crystal & symmetry & functional & result \\
\hline
CsNaMgCdSb2 & Cm & SevenNet-0 (machine-learned potential) & formation energy referenced to the P-3m1 phases of CsNaCd2Sb2 and CsNaMg2Sb2 10.39 meV atom⁻¹ \\
MoReS3Se & P2/m & rVV10 & lowest zone-centre optic mode frequency (negative when imaginary) 24.76 cm⁻¹ \\
ZrWN & P4/nmm & MS0 & N(E) within ~0.4 eV of EF 0.860 states/eV per atom \\
Au2AgIn & #119 & r²SCAN & N(E) within ~0.2 eV of EF 0.278 states/eV per atom; average Fermi velocity 11.54 10⁵ m/s \\